compound; symmetry; case; theory; remark; result
bare W(110) surface; -; "tetrakis(tert-butoxo)hafnium adsorbed on a full inhibitor layer of acetylacetone (enol) (bound by Hacac → C5H7O2* + ½ H2; 2.7 per nm²), A = 1.48 nm² per cell"; transition-state theory on optB88-vdW//r2SCAN+rVV10; "not checked against measurements; with estimated vibrations"; "log10 of the molecular desorption rate constant in s⁻¹ at 150 °C 8.7; log10 of the molecular desorption rate constant in s⁻¹ at 250 °C 11.0; log10 of the molecular desorption rate constant in s⁻¹ at 350 °C 12.6"
bimolecular gas-phase exchange IrF6 + BCl3 → IrClF5 + BCl2F; -; -; ωB97X-D3(BJ); -; "transition-state entropy at 298 K and 1 bar (relative to the separated reactants, quartet path, step 1 of 2) -131.4 J/(mol K); zero-point contribution to the transition-state enthalpy (relative to the separated reactants, quartet path, step 1 of 2) -1.2 kJ/mol"
diamond cubic Si; Fd-3m; N on Si's site next to interstitial N, in its lowest form at each charge; DD-r2SCAN; -; "Ω_rel at q = 0 -19.9 Å3; minimum dE_f/dε over defect orientations for biaxial tensile strain in the (001) plane, charge state 0 -1 meV/%; (dE_f/dε_∥)_max over orientations, (001) biaxial strain, tension positive, q = 0 234 meV/%; rate of change of the formation energy with uniaxial-stress tensile strain along [110], q = 0, lowest value over orientations -29 meV/%; strain derivative of the defect formation energy for uniaxial stress along [110] (tensile strain positive), charge state 0, maximum over defect orientations 136 meV/%"
gas-phase abstraction Rh(MeCp)(chd) + H → Rh(cyclo[C(CH2)CHCHCHCH])(chd) + H2; -; chd: 1,3-cyclohexadiene; PBE0-D3(BJ)//ωB97X-D3(BJ); the same calculation in ωB97M-V missed its lab check on transition metals' reaction enthalpies; enthalpy change of the reaction at 298 K -47.7 kJ mol⁻¹
zincblende aluminum phosphide; -; nitrogen dopant on a phosphorus site, neutral charge state, defect density 1×10²⁰ cm⁻³; HSE06 (partly with r2SCAN force constants) + T-matrix and Boltzmann transport; the same calculation in r2SCAN missed its lab check; "average phonon-defect scattering rate at 1 THz due to the mass difference only 0.013 ns⁻¹; average phonon-defect scattering rate at 1.5 THz due to the mass difference only 0.068 ns⁻¹; average phonon-defect scattering rate at 2 THz due to the mass difference only 0.23 ns⁻¹; average phonon-defect scattering rate at 3 THz due to the mass difference only 1.5 ns⁻¹; average phonon-defect scattering rate at 4 THz due to the mass difference only 7.2 ns⁻¹; average phonon-defect scattering rate at 6 THz due to the mass difference only 20 ns⁻¹"
α-cristobalite SiO2(101) slab terminated by single silanols at a coverage of 4.9 nm⁻²; -; reaction OH* + BuSH → SBu* + H2O (BuSH = butanethiol), cell footprint 1.63 nm², gas pressure set to 10 Pa; transition-state theory on rev-vdW-DF2//r2SCAN+rVV10; this method missed its lab check on sticking probabilities; "Arrhenius activation energy of the reaction from the adsorbed state at 250 °C 1.42 eV; log10 of the rate constant from the adsorbed state in s⁻¹ at 250 °C -1.9; log10 of the backward rate constant (s⁻¹) at 250 °C 10.4; log10 of the fraction of impinging molecules that react at 250 °C -14.3"
substrate-free HfO2 film 5 cation layers thick, cut parallel to the (-111) plane of the monoclinic P21/c crystal; -; pristine surface, (2×1) cell; r2SCAN+rVV10; not checked against measurements; "cation layer 1–2 spacing (surface layer = 1, avg. of both sides) 3.150 Å; cation layer 2–3 spacing (surface layer = 1, avg. of both sides) 3.140 Å"
2H-tungsten disulfide; P6_3/mmc; lead dopant on a tungsten site; HSE06 hybrid DFT; spin-orbit coupling matters here, and is left out; "(−/2−) level relative to the valence band maximum 1.07 eV; (−/2−) level's depth below the conduction band minimum 0.52 eV"
C dangling bond (backed by three Si, a C adatom over a second-layer C) near the interface of nitrided SiO2 on the polar faces of 4H-SiC; -; 0.4 Å into the amorphous SiO2 from interface 1, the Si face, (0001), of 4H-SiC against nitrided SiO2, Fermi level at the VBM of 4H-SiC, against H2 molecules; r2SCAN meta-GGA; "one site in one model; not checked against measurements"; "defect formation energy at charge +1, measured from the H-passivated configuration of the site 0.17 eV; defect formation energy at charge 0, measured from the H-passivated configuration of the site 2.23 eV; defect formation energy at charge -1, measured from the H-passivated configuration of the site 5.00 eV"
dissociation of Ta(NH3)F* into Ta(NH2)F* and H* on N-terminated ε-TaN(10-11); -; -; optB88-vdW//rev-vdW-DF2; the same calculation in rev-vdW-DF2 missed its lab check; transition-state energy relative to the adsorbed reactant 0.62 eV
pseudomorphically strained Fe thin film on face-centered cubic Co(100); -; -; DFT (PBEsol); the same calculation in r2SCAN+rVV10 missed its lab check on wetting; "incremental formation energy per atom of layer 1 vs. unstrained bulk metal (negative values indicate wetting) 0.06 eV; incremental formation energy per atom of layer 2 vs. unstrained bulk metal 0.09 eV; incremental formation energy per atom of layer 3 vs. unstrained bulk metal 0.04 eV; difference in surface energy between the 1 ML-covered and clean substrate, film atoms referenced to the bulk metal 0.17 J m-2; −E_ads per atom for the first monolayer, relative to free atoms (positive = bound) 5.59 eV; burial energy per atom of the first monolayer, below the substrate's top layer 0.03 eV"
amorphous mixed oxide of indium, gallium and zinc in the atomic proportions 2:1:1; -; "H atom (of a hydroxyl; nearest O at 0.997 and 1.78 Å; its O has In at 2.10 Å (which has 5 O), In at 2.17 Å (5 O), In at 2.27 Å (6 O)) at interstitial H (charge +1; as a hydroxyl; nearest metals In at 2.4 Å, In at 2.5 Å, Ga at 2.6 Å, In at 2.8 Å and In at 3.0 Å)"; LAK on r2SCAN geometries; "such values missed their lab check, which had only other elements; a learned potential made the glass"; "²H quadrupole coupling C_Q (eQV_zz/h) 0.199 MHz; EFG asymmetry parameter η 0.10"
bare Co(0001) surface; -; reaction Mo(C6H6)2 → Mo(C6H6)* + C6H6*, A = 0.84 nm² per cell; r2SCAN+rVV10; "crowded by its periodic images; the saddle covers only part of the step"; "smallest of the 6 scissile molybdenum–carbon bond distances at the transition state 2.96 Å; longest molybdenum–carbon distance in the transition state among the 6 such bonds broken in the reaction 4.71 Å; lower bound on ν_imag of the transition state 27 cm⁻¹"
bare Pt(111) surface; -; "reaction Hf(NMe2)4 → C8H23HfN4* + H* (by C-H scission; Hf(NMe2)4 = tetrakis(dimethylamido)hafnium) at a full inhibitor layer of (dimethylamino)trimethylsilane (bound by SiMe3(NMe2) → SiC5H14N* + ½ H2; 1.8 per nm²), cell footprint 1.67 nm², gas pressure set to 10 Pa"; transition-state theory on r2SCAN+rVV10; "not checked against measurements; assumes that the H is carried off; from a constrained structure, not a true saddle; with estimated vibrations"; "log10 of the net rate per site in s⁻¹ at 150 °C, for this reaction in the absence of competing ones -3.3; log10 of the net rate per site in s⁻¹ at 250 °C, for this reaction in the absence of competing ones -3.9; log10 of the net rate per site in s⁻¹ at 350 °C, for this reaction in the absence of competing ones -4.2"
gas-phase reaction Al(CH3CH(CH3)O)(N(CH3)2)2 → AlH(N(CH3)2)2 + CH3C(CH3)O; -; -; optB88-vdW//PBE0-D3(BJ); not checked against measurements; reaction enthalpy Δ_rH at T = 298 K 160.8 kJ mol⁻¹
H/Si0.5Ge0.5(100)-(2×1) with two H per dimer, one on each atom; -; "O atom (in C2H5O; bonded to C, and to Si of the surface) of reacted MeCHO (turned into C2H5O (with H from the slab, on Si)), surface coverage 0.82 nm⁻²"; HSE06 ΔSCF on r2SCAN+rVV10 geometries; "not checked against measurements; one random arrangement of the alloy; other products may be lower"; core-level O 1s binding-energy shift (relative to O bonded to C in gaseous MeCHO) -2.31 eV
amorphous InGaZnO4 (a-InGaZnO4); -; "O atom (of a hydroxyl; neighbours Zn at 1.98 Å (which has 4 O), In at 2.20 Å (6 O), In at 2.46 Å (6 O); H at 0.980 Å; 0.98 Å from the defect) at interstitial H (charge +1; as a hydroxyl; nearest metals Zn at 2.4 Å, In at 2.7 Å, In at 2.9 Å, Zn at 2.9 Å and In at 2.9 Å)"; LAK ΔSCF on r2SCAN geometries; "a learned potential made the glass; includes a lasting rearrangement of the glass; without the cell's charged background, about 0.2 eV higher per unit of positive charge"; ΔBE(O 1s) relative to the O mean in the defect-free film 1.59 eV
rhodium; -; iridium at a substitutional site; DFT (PBEsol); this method missed its lab check; elastic dipole P, with P_ij = P δ_ij (positive for expansion of the host) 0.9 eV
an intermediate of the gas-phase ligand exchange Mo(CH2CHCH2)Cp(CO)2 + BH3 → MoHCp(CO)2 + BH2CH2CHCH2; -; singlet, with both the old and the new bonds; r2SCAN-D4//ωB97X-D3(BJ); not checked against measurements; ΔH(298 K) relative to separated reactants -59.7 kJ mol⁻¹
fluorine interstitial close to the amorphous HfO2/amorphous InGa3Zn2O8 interface; -; in amorphous HfO2, 0.1 Å from interface 1, coordinated by 1 Hf and 1 Zn in charge state +1 and by 2 Hf and 1 Zn in charge state -1; HSE06 hybrid DFT; one site in one model; "spin-only total magnetic moment of the supercell, charge state -1 0.00 μB; d(F–Zn), shortest bond of the F atom, q = -1 2.103 Å; intrinsic atomic orbital (IAO) partial charge of F in charge state -1 -0.63 e"
B-tantalum pentoxide; -; copper dopant on a tantalum site; HSE06 hybrid DFT; "less sure for a partly filled d or f shell; a charge may not be stable; the host's gap is unsure; this method missed its lab check"; "(3+/2+) level relative to the valence band maximum 0.51 eV; (3+/2+) level's depth below the conduction band minimum 4.25 eV; (3−/4−) level relative to the valence band maximum 4.50 eV; (3−/4−) level's depth below the conduction band minimum 0.26 eV"
tetragonal rutile tin dioxide; -; nitrogen dopant on an oxygen site, charge +1, spin 1, about Cs symmetry, nucleus: Sn with 5 O at 1.97 to 2.07 Å and 1 N at 2.14 Å, 2.14 Å from the atom with the most spin; PBEsol on HSE06 geometries; "this charge is never the stable one; the isotropic part lacks core polarization"; "Fermi contact term of the ¹¹⁹Sn hyperfine interaction 212 MHz; axial hyperfine parameter b(¹¹⁹Sn) in A∥ = a + 2b 2.86 MHz"
Mg2Rh; I4/mmm; -; RPBE + Boltzmann transport with electron-phonon scattering; the same calculation in r2SCAN missed its lab check; "electrical resistivity due to phonon scattering at 295 K, current along a 7.45 μΩ cm; electrical resistivity due to phonon scattering at 295 K, current along c 5.39 μΩ cm; phonon-limited ρ (295 K, from direction-averaged σ) 6.60 μΩ cm; phonon-limited electron mean free path at 295 K, calculated as ρλ divided by the phonon-limited resistivity 20.4 nm"
beta-silicon nitride; P6_3/m; oxygen interstitial next to an oxygen interstitial, q = 0, point group C1; PBEsol at r2SCAN's lattice; further local modes may be missing; "defect bond length d_O-Si (2nd shortest) 1.614 Å; smallest bond length r(O–Si) at the defect centre 1.591 Å; N-N bond distance at the defect site 1.250 Å"
clean monoclinic ZrO2(-111) surface; -; "surface Zr atom (bonded to 6 O, and to O of the adsorbate; 0.8 Å below the adsorbate-free surface's top heavy atom; one of 2 alike) beside intact adsorbed acetic acid, surface coverage 0.75 nm⁻²"; r2SCAN on r2SCAN+rVV10 geometries; at best metastable, as a reacted form is lower; "Bader effective charge of zirconium in the ground state 2.64 e; Bader atomic charge q(Zr) in the core-hole final state, hole charge counted 2.70 e; initial-state Zr 3d5/2 CLS range over like atoms (max − min) 0.12 eV"
indium zinc oxide (amorphous, 5 In per 1 Zn); -; hydroxyl's O at interstitial H (charge +1); r2SCAN meta-GGA; "such values missed their lab check; a learned potential made the glass"; "average absolute ¹⁷O quadrupole coupling constant C_Q for 8 sites 4.86 MHz; ¹⁷O C_Q magnitude (min of 8 sites) 4.19 MHz; maximum magnitude of the ¹⁷O quadrupolar coupling constant C_Q over 8 sites 6.56 MHz; 1σ width of the distribution of oxygen-17 quadrupolar coupling (C_Q) magnitudes over 8 sites 0.86 MHz"
Br⁺ fragment ion production via e⁻ + MoClBr3 → MoClBr2 + Br⁺ + 2e⁻ in the gas phase; -; -; r2SCAN-D4//ωB97X-D3(BJ); not checked against measurements; thermodynamic threshold energy at 0 K 14.93 eV
the gas-phase reaction ZrCp2Cl2 + NH3 → ZrCpCl2(NH2) + CpH; -; -; transition-state theory on r2SCAN-D4//PBE0-D3(BJ); "not checked against measurements; the barrier from the reactants' complex may be much higher"; "log10 of the reaction frequency per molecule (s⁻¹) in 100 Pa of co-reactant at 200 °C -10.8; log10 of the reaction frequency per molecule (s⁻¹) in 100 Pa of co-reactant at 300 °C -8.5; log10 of the reaction frequency per molecule (s⁻¹) in 100 Pa of co-reactant at 400 °C -6.8"
the reaction Ru(C2H5)Cp(CO)2* + O* → Ru(C2H5)(CO)2* + cyclo[CH(O)CHCHCHCH]* on Ru(0001); -; -; RPBE//rev-vdW-DF2; only an estimate, as no saddle converged; activation energy relative to the separately adsorbed reactants 1.92 eV
AlN; P63mc; wurtzite structure, in compression along [0001], other stresses relaxed; HSE06 on r2SCAN geometries; on a coarse k-mesh that may miss the band edges; bandgap at the r2SCAN peak stress 5.20 eV
amorphous mixed oxide of indium, gallium and zinc in the atomic proportions 1:1:2; -; "O atom (neighbours Ga at 1.88 Å (which has 4 O), In at 2.05 Å (5 O), In at 2.18 Å (4 O); 2.8 Å from the defect) at an O vacancy (charge +1; the missing O was bonded to 3 In and 1 Zn; nearest metals Zn at 1.9 Å, In at 2.1 Å, In at 2.4 Å, In at 2.7 Å and Zn at 3.6 Å)"; r2SCAN meta-GGA; "not checked against measurements; a learned potential made the glass; it may ionize in a larger cell; this form is never the stable one in HSE06"; "¹⁷O a_iso -118 MHz; smallest-magnitude principal value of the ¹⁷O hyperfine tensor -108 MHz; intermediate-magnitude principal value of the ¹⁷O hyperfine tensor -109 MHz; principal value of A(¹⁷O) with the largest magnitude -137 MHz"
ring cleavage of surface-bound cyclo[C(CHC)CHCHCHCH] to give the open-chain species CHCHCHCHCCHC* on Ir(111); -; -; harmonic transition-state theory on r2SCAN+rVV10//rev-vdW-DF2; the same calculation in rev-vdW-DF2 missed its lab check on barriers; "base-10 logarithm of the forward reaction rate constant in s⁻¹ at 200 °C -0.1; base-10 logarithm of the forward reaction rate constant in s⁻¹ at 300 °C 2.2; base-10 logarithm of the forward reaction rate constant in s⁻¹ at 400 °C 3.9; lg(k_rev/s⁻¹) at 300 °C 1.6"